r²SCAN+rVV10, from the elastic constants run on CaK2SnTe4 (space group I-42m) finished: polycrystalline longitudinal sound velocity = 2.64 km s⁻¹, polycrystalline shear wave velocity v_s = 1.37 km s⁻¹, Debye characteristic temperature from elastic data = 135 K
GGA-PBE run on B2Ir9W9 (space group Imm2) finished: volume = 14.3 Å³/atom
r²SCAN run on CoMnSe2 (space group Pna21) finished: ΔE_f = -0.61 eV atom⁻¹
GGA-PBE run on Mo2N3Ta (space group P-6m2) finished: total magnetic moment per atom = 0.00 μB per atom
r²SCAN run on CoIrMnSi (space group P21/m) finished: ΔE_f = -0.53 eV atom⁻¹
GGA-PBE run on GdLaO6Sc2 (space group Pmc21) finished: theoretical density = 6.09 g/cm³, energy above the lowest-energy combination of other phases = 13 meV per atom, cohesive energy (E_coh) = 6.99 eV atom⁻¹
r²SCAN run on AlBe4Cu (space group F-43m) finished: bulk modulus K = 132 GPa
G0W0 from r²SCAN, before the exciton run on CdCl6InRb3 (space group R-3c) finished: calculated E_g (G0W0, no excitonic correction) = 5.77 eV
r²SCAN run on EuThRh2H6 (space group Fm-3m) finished: max. atomic moment = 6.71 μB, spontaneous magnetization = 0.82 T, abs(P(E_F)) = 18 %, E(lowest non-FM order) − E(FM) = 22 meV per magnetic atom
r²SCAN+rVV10 run on CoHf2SbTe2 (space group R3m) finished: theoretical density = 8.66 g/cm³, energy above the lowest-energy combination of other phases = 63 meV per atom, cohesive energy (E_coh) = 5.14 eV atom⁻¹
HSE run on Bi2Cl3O3Y (space group P21/m) finished: calculated E_g^dir = 4.37 eV
r²SCAN run on Ba3CdO9Os2 (space group P-3m1) finished: max. atomic moment = 1.15 μB, spontaneous magnetization = 0.00 T, E(lowest non-FM order) − E(FM) = -441 meV per magnetic atom
GGA-PBE run on Cu5Ir3Ta2 (space group P4/mmm), spin-restricted finished: calculated bandgap energy = 0.00 eV
GGA-PBE run on K2S2O7 (space group Cm) finished: total magnetic moment per atom = 0.00 μB per atom
GGA-PBE run on Ir3Mn (space group Pm-3m) finished: ΔE_f = -0.16 eV atom⁻¹
r²SCAN+U+rVV10 run on ClCr (space group Cmcm) finished: max. atomic moment = 3.98 μB, spontaneous magnetization = 0.00 T, E(lowest non-FM order) − E(FM) = -120 meV per magnetic atom